Calculations on beryllium tin phosphide (BeSnP2) in P-4m2 with HSE06 with spin-orbit coupling where it matters, at 300 K yield a conduction-band DOS effective mass from HSE06 of 0.28 m0.
With HSE06 with spin-orbit coupling where it matters, at 300 K, we obtain for GeSbTe3 in R-3 (carriers: both) a conduction-band DOS effective mass from HSE06 of 0.15 m0 and a density of states effective mass of holes calculated with the HSE06 hybrid functional of 2.17 m0.
With HSE06 with spin-orbit coupling where it matters, at 300 K, we obtain for GeSe in Pbam (carriers: electrons) a conduction-band DOS effective mass from HSE06 of 0.62 m0.
Calculations on Sc2Al4C3O3 in P-6m2 with HSE06 with spin-orbit coupling where it matters, at 300 K yield a conduction-band DOS effective mass from HSE06 of 1.54 m0.
With HSE06 with spin-orbit coupling where it matters, at 300 K, we obtain for CaGa2P2 in R-3m a conduction-band DOS effective mass from HSE06 of 1.54 m0.
With HSE06 with spin-orbit coupling where it matters, at 300 K, we obtain for AlScCO in P-3m1 a conduction-band DOS effective mass from HSE06 of 2.00 m0.
Calculations on Bi2TiO5 in Cmc21 with HSE06 with spin-orbit coupling where it matters, at 300 K yield a conduction-band DOS effective mass from HSE06 of 0.66 m0.
Calculations on zinc tin oxide (ZnSn2O3) in Imm2 with HSE06 with spin-orbit coupling where it matters, at 300 K yield a conduction-band DOS effective mass from HSE06 of 0.84 m0.
With HSE06 with spin-orbit coupling where it matters, at 300 K, we obtain for orthorhombic SnSe in Pnma a conduction-band DOS effective mass from HSE06 of 0.39 m0.
Calculations on InAsS3 in Pnma (carriers: electrons) with HSE06 with spin-orbit coupling where it matters, at 300 K yield a conduction-band DOS effective mass from HSE06 of 1.15 m0.
With HSE06 with spin-orbit coupling where it matters, at 300 K, we obtain for ordered Hg0.5Zn0.5BeTe2 in Pmm2 (carriers: both) a conduction-band DOS effective mass from HSE06 of 0.23 m0 and a density of states effective mass of holes calculated with the HSE06 hybrid functional of 0.31 m0.
With HSE06 with spin-orbit coupling where it matters, at 300 K, we obtain for lithium beryllium phosphide (LiBeP) in P63mc a conduction-band DOS effective mass from HSE06 of 2.13 m0.
With HSE06 with spin-orbit coupling where it matters, at 300 K, we obtain for GeSbSe in Pnna (carriers: electrons) a conduction-band DOS effective mass from HSE06 of 0.81 m0.
Calculations on GeSbS in P2221 (carriers: electrons) with HSE06 with spin-orbit coupling where it matters, at 300 K yield a conduction-band DOS effective mass from HSE06 of 1.11 m0.
With HSE06 with spin-orbit coupling where it matters, at 300 K, we obtain for ZnGe2Se in R3m a conduction-band DOS effective mass from HSE06 of 0.48 m0.
Calculations on GaGeSe in P-3m1 with HSE06 with spin-orbit coupling where it matters, at 300 K yield a conduction-band DOS effective mass from HSE06 of 0.11 m0.